Calculated properties

Task: estimate the r²SCAN+rVV10 result for the reaction AlMe3 → C3H8Al* + H* (by C-H scission; AlMe3 = trimethylaluminium) at a full inhibitor layer of aniline (bound by aniline → C6H6N* + ½ H2; 1.9 per nm²) on clean Ru(0001) (A = 1.57 nm² per cell) (remark: an unconfirmed saddle; other bonds change too).
Answer: C–H distance of the forming or breaking bond in the activated complex 1.50 Å, H–Ru distance of the forming or breaking bond in the activated complex 2.55 Å and C–Ru distance of the forming or breaking bond in the activated complex 2.33 Å

Q: What does scalar-relativistic Hartree-Fock give for an isolated pair of neutral F and Pb atoms (lowest electronic state found, relative to the separate atoms) (remark: not checked against measurements)?
A: The interaction energy at a separation of 0.25 Å is 7166.3 eV, the interaction energy at a separation of 0.3 Å is 4618.1 eV, the interaction energy at a separation of 0.35 Å is 3120.1 eV, the interaction energy at a separation of 0.4 Å is 2192.4 eV, the interaction energy at a separation of 0.45 Å is 1581.5 eV and the interaction energy at a separation of 0.5 Å is 1159.4 eV.

Task: estimate the HSE06 on r²SCAN+rVV10 geometries result for an isolated MgO(110) slab of 7 cation planes built from the B1 (Fm-3m) phase (zero adsorbate coverage) (remark: not checked against measurements; the k-mesh can miss a band edge).
Answer: average bulk-based EA of the two surfaces -0.18 eV

Q: What does r²SCAN on HSE06 geometries give for a ruthenium interstitial defect in monoclinic HfO2 (P21/c) (q = +1, S = 1/2, approximately C_i symmetry)?
A: The total hafnium spin population is -0.01 electrons, the total oxygen spin population is 0.16 electrons and the total ruthenium spin population is 0.84 electrons.

Task: estimate the ωB97M-V//ωB97X-D3(BJ) result for gaseous IrCp(NCMe)⁺ (cation of: (acetonitrile)(cyclopentadienyl)iridium).
Answer: multiplicity of the electronic ground state 2

Q: What does RPBE on r²SCAN geometries give for one impact of a neutral 8 eV He atom on clean W(100) (incident along the normal, on a line that passes 1.86 Å from W at the top and 1.99 Å from W at the top, slab at 0 K, at the moment of the greatest force on the projectile) (remark: not checked against measurements; one trajectory, not a mean)?
A: The potential energy referenced to the undisturbed surface and a distant projectile is 6.95 eV.

Q: What does HSE06-D3//r²SCAN+rVV10 give for SiH3(NiPr2) on α-quartz SiO2(0001) with 9.7 geminal silanols per nm² (coverage 0.70 × 10¹⁴ cm⁻², molecular state) (remark: the same calculation in r2SCAN+rVV10 missed its lab check)?
A: The binding energy to the surface (negative if bound) is -0.66 eV.

Task: estimate the DFT (r2SCAN) result for interstitial H next to interstitial H in 2H-WS2 (P63/mmc) (2H polytype, at the measured lattice, charge 0, C2h symmetry, local vibrational mode: the highest of 5, mainly a stretch of H-H).
Answer: anharmonic fundamental wavenumber without mode coupling 3858 1/cm, ν_anh(0→2) 7410 1/cm, ν_anh(0→1) with D replacing both H 2791 1/cm, frequency ratio r = ω_H/ω_D including anharmonicity 1.382 and anharmonic frequency shift relative to the harmonic value -7.0 %